Simulation summary

Task: estimate the r2SCAN result for a (312) slab of Mn2Be intermetallic (No. 140).
Answer: surface energy 2.2 J/m2